| Compound | Space group | Method | Result |
|---|---|---|---|
| Ta2Nb4HgSn | Pm | GGA-PBE | average distance d_avg from Nb to the 14 nearest atoms 3.087 Å; average distance d_avg from Ta to the 14 nearest atoms 3.083 Å |
| ordered Ta1.5Nb0.5ZrSn | Pm | GGA-PBEsol | average distance d_avg from Nb to the 14 nearest atoms 3.116 Å; average distance d_avg from Zr to the 14 nearest atoms 3.122 Å |